Simulation summary

When P incorporated on the S sublattice in HP2-silicon(IV) sulfide (4e position (0.41, 0.14, 0.58), grown under conditions most conducive to this defect) is calculated with r²SCAN with HSE06 band edges, the formation energy E_f of the defect with charge +1 for a Fermi level at the top of the valence band is 0.49 eV, the formation energy E_f of the defect with charge 0 for a Fermi level at the top of the valence band is 1.20 eV and the formation energy E_f of the defect with charge -1 for a Fermi level at the top of the valence band is 3.41 eV.
We ran r²SCAN with HSE06 band edges on N on O's site in GaAlO3 (Pna21) (site 4a at 0.02 0.68 0.06) and found that its (+/0) charge transition level above the VBM is 1.35 eV, its (+/0) charge transition level below the CBM is 3.93 eV, its (0/−) charge transition level above the VBM is 2.09 eV and its (0/−) charge transition level below the CBM is 3.20 eV.
When the N self-interstitial in LiSi2N3 (Cmc21) (growth conditions most conducive to defect formation) is calculated with r²SCAN with HSE06 band edges, the formation energy E_f of the defect with charge +3 for a Fermi level at the top of the valence band is 3.27 eV, the formation energy E_f of the defect with charge +2 for a Fermi level at the top of the valence band is 2.54 eV, the formation energy E_f of the defect with charge +1 for a Fermi level at the top of the valence band is 3.46 eV, the formation energy E_f of the defect with charge 0 for a Fermi level at the top of the valence band is 6.14 eV, the formation energy E_f of the defect with charge -1 for a Fermi level at the top of the valence band is 8.99 eV and the formation energy E_f of the defect with charge -2 for a Fermi level at the top of the valence band is 12.95 eV.
We ran r²SCAN with HSE06 band edges on H incorporated on the O sublattice in wurtzite zinc monoxide (P63mc) (growth conditions most conducive to defect formation) (remark: further charges may be stable) and found that its formation energy E_f of the defect with charge +1 for a Fermi level at the top of the valence band is -0.82 eV and its formation energy E_f of the defect with charge 0 for a Fermi level at the top of the valence band is 1.67 eV.
When O vacancy in SrBiO3 (P21/c) (site 4e at 0.23 0.69 0.45) is calculated with r²SCAN with HSE06 band edges (remark: further charges may be stable), the (2+/0) charge transition level above the VBM is 0.56 eV, the (2+/0) charge transition level below the CBM is 0.64 eV, the (0/2−) charge transition level above the VBM is 1.15 eV and the (0/2−) charge transition level below the CBM is 0.04 eV.
We ran r²SCAN with HSE06 band edges on Cu2HfSe3 (C2/m) and found that its p-type doping limit above the VBM is 0.07 eV and its n-type doping limit (E_CBM − E_F) is 0.64 eV.
When the L21 Co2MnAl(1 1 1) surface (terminated by Mn over Co) is calculated with r2SCAN, the WF is 3.84 eV.
We ran r²SCAN+rVV10 on the C2H10Ga2Ge4N2O12(-1 1 1) surface (P-1) (terminated by Ga over O, from the bulk band edges) and found that its conduction band minimum below the vacuum level is 3.59 eV.